Relaxed structures from a DFT study of RuSi (Pm-3m); in hydrostatic tension

They can include metastable forms, forms that only their symmetry keeps from distorting, and reference structures, such as a clean host or a free molecule. Many lattices were held, and may come from another functional.

The crystal (RuSi), relaxed in r2SCAN with its hydrostatic tensile strain held at 0.8%:
{"group": "Pm-3m", "cell": {"a": 2.936}, "sites": [["Ru", "1a", 0, 0, 0], ["Si", "1b", 0.5, 0.5, 0.5]]}

The crystal (RuSi), relaxed in r2SCAN with its hydrostatic tensile strain held at 2%:
{"group": "Pm-3m", "cell": {"a": 2.971}, "sites": [["Ru", "1a", 0, 0, 0], ["Si", "1b", 0.5, 0.5, 0.5]]}

The crystal (RuSi), relaxed in r2SCAN with its hydrostatic tensile strain held at 4%:
{"group": "Pm-3m", "cell": {"a": 3.03}, "sites": [["Ru", "1a", 0, 0, 0], ["Si", "1b", 0.5, 0.5, 0.5]]}

The crystal (RuSi), relaxed in r2SCAN with its hydrostatic tensile strain held at 6%:
{"group": "Pm-3m", "cell": {"a": 3.088}, "sites": [["Ru", "1a", 0, 0, 0], ["Si", "1b", 0.5, 0.5, 0.5]]}

The crystal (RuSi), relaxed in r2SCAN with its hydrostatic tensile strain held at 8%:
{"group": "Pm-3m", "cell": {"a": 3.146}, "sites": [["Ru", "1a", 0, 0, 0], ["Si", "1b", 0.5, 0.5, 0.5]]}

The crystal (RuSi), relaxed in r2SCAN with its hydrostatic tensile strain held at 10%:
{"group": "Pm-3m", "cell": {"a": 3.204}, "sites": [["Ru", "1a", 0, 0, 0], ["Si", "1b", 0.5, 0.5, 0.5]]}

The crystal (RuSi), relaxed in r2SCAN with its hydrostatic tensile strain held at 12%:
{"group": "Pm-3m", "cell": {"a": 3.263}, "sites": [["Ru", "1a", 0, 0, 0], ["Si", "1b", 0.5, 0.5, 0.5]]}

The crystal (RuSi), relaxed in r2SCAN with its hydrostatic tensile strain held at 14%:
{"group": "Pm-3m", "cell": {"a": 3.321}, "sites": [["Ru", "1a", 0, 0, 0], ["Si", "1b", 0.5, 0.5, 0.5]]}

The crystal (RuSi), relaxed in r2SCAN with its hydrostatic tensile strain held at 16%:
{"group": "Pm-3m", "cell": {"a": 3.379}, "sites": [["Ru", "1a", 0, 0, 0], ["Si", "1b", 0.5, 0.5, 0.5]]}

The crystal (RuSi), relaxed in r2SCAN with its hydrostatic tensile strain held at 18%:
{"group": "Pm-3m", "cell": {"a": 3.438}, "sites": [["Ru", "1a", 0, 0, 0], ["Si", "1b", 0.5, 0.5, 0.5]]}

The crystal (RuSi), relaxed in PBEsol with its hydrostatic tensile strain held at 0.8%:
{"group": "Pm-3m", "cell": {"a": 2.934}, "sites": [["Ru", "1a", 0, 0, 0], ["Si", "1b", 0.5, 0.5, 0.5]]}

The crystal (RuSi), relaxed in PBEsol with its hydrostatic tensile strain held at 2%:
{"group": "Pm-3m", "cell": {"a": 2.969}, "sites": [["Ru", "1a", 0, 0, 0], ["Si", "1b", 0.5, 0.5, 0.5]]}

The crystal (RuSi), relaxed in PBEsol with its hydrostatic tensile strain held at 4%:
{"group": "Pm-3m", "cell": {"a": 3.027}, "sites": [["Ru", "1a", 0, 0, 0], ["Si", "1b", 0.5, 0.5, 0.5]]}

The crystal (RuSi), relaxed in PBEsol with its hydrostatic tensile strain held at 6%:
{"group": "Pm-3m", "cell": {"a": 3.086}, "sites": [["Ru", "1a", 0, 0, 0], ["Si", "1b", 0.5, 0.5, 0.5]]}

The crystal (RuSi), relaxed in PBEsol with its hydrostatic tensile strain held at 8%:
{"group": "Pm-3m", "cell": {"a": 3.144}, "sites": [["Ru", "1a", 0, 0, 0], ["Si", "1b", 0.5, 0.5, 0.5]]}

The crystal (RuSi), relaxed in PBEsol with its hydrostatic tensile strain held at 10%:
{"group": "Pm-3m", "cell": {"a": 3.202}, "sites": [["Ru", "1a", 0, 0, 0], ["Si", "1b", 0.5, 0.5, 0.5]]}

The crystal (RuSi), relaxed in PBEsol with its hydrostatic tensile strain held at 12%:
{"group": "Pm-3m", "cell": {"a": 3.26}, "sites": [["Ru", "1a", 0, 0, 0], ["Si", "1b", 0.5, 0.5, 0.5]]}

The crystal (RuSi), relaxed in PBEsol with its hydrostatic tensile strain held at 14%:
{"group": "Pm-3m", "cell": {"a": 3.318}, "sites": [["Ru", "1a", 0, 0, 0], ["Si", "1b", 0.5, 0.5, 0.5]]}

The crystal (RuSi), relaxed in PBEsol with its hydrostatic tensile strain held at 16%:
{"group": "Pm-3m", "cell": {"a": 3.377}, "sites": [["Ru", "1a", 0, 0, 0], ["Si", "1b", 0.5, 0.5, 0.5]]}

The crystal (RuSi), relaxed in PBEsol with its hydrostatic tensile strain held at 18%:
{"group": "Pm-3m", "cell": {"a": 3.435}, "sites": [["Ru", "1a", 0, 0, 0], ["Si", "1b", 0.5, 0.5, 0.5]]}

The crystal (RuSi), relaxed in RPBE with its hydrostatic tensile strain held at 0.8%:
{"group": "Pm-3m", "cell": {"a": 2.972}, "sites": [["Ru", "1a", 0, 0, 0], ["Si", "1b", 0.5, 0.5, 0.5]]}

The crystal (RuSi), relaxed in RPBE with its hydrostatic tensile strain held at 2%:
{"group": "Pm-3m", "cell": {"a": 3.007}, "sites": [["Ru", "1a", 0, 0, 0], ["Si", "1b", 0.5, 0.5, 0.5]]}

The crystal (RuSi), relaxed in RPBE with its hydrostatic tensile strain held at 4%:
{"group": "Pm-3m", "cell": {"a": 3.066}, "sites": [["Ru", "1a", 0, 0, 0], ["Si", "1b", 0.5, 0.5, 0.5]]}

The crystal (RuSi), relaxed in RPBE with its hydrostatic tensile strain held at 6%:
{"group": "Pm-3m", "cell": {"a": 3.125}, "sites": [["Ru", "1a", 0, 0, 0], ["Si", "1b", 0.5, 0.5, 0.5]]}

The crystal (RuSi), relaxed in RPBE with its hydrostatic tensile strain held at 8%:
{"group": "Pm-3m", "cell": {"a": 3.184}, "sites": [["Ru", "1a", 0, 0, 0], ["Si", "1b", 0.5, 0.5, 0.5]]}

The crystal (RuSi), relaxed in RPBE with its hydrostatic tensile strain held at 10%:
{"group": "Pm-3m", "cell": {"a": 3.243}, "sites": [["Ru", "1a", 0, 0, 0], ["Si", "1b", 0.5, 0.5, 0.5]]}

The crystal (RuSi), relaxed in RPBE with its hydrostatic tensile strain held at 12%:
{"group": "Pm-3m", "cell": {"a": 3.302}, "sites": [["Ru", "1a", 0, 0, 0], ["Si", "1b", 0.5, 0.5, 0.5]]}

The crystal (RuSi), relaxed in RPBE with its hydrostatic tensile strain held at 14%:
{"group": "Pm-3m", "cell": {"a": 3.361}, "sites": [["Ru", "1a", 0, 0, 0], ["Si", "1b", 0.5, 0.5, 0.5]]}

The crystal (RuSi), relaxed in RPBE with its hydrostatic tensile strain held at 16%:
{"group": "Pm-3m", "cell": {"a": 3.42}, "sites": [["Ru", "1a", 0, 0, 0], ["Si", "1b", 0.5, 0.5, 0.5]]}

The crystal (RuSi), relaxed in RPBE with its hydrostatic tensile strain held at 18%:
{"group": "Pm-3m", "cell": {"a": 3.479}, "sites": [["Ru", "1a", 0, 0, 0], ["Si", "1b", 0.5, 0.5, 0.5]]}
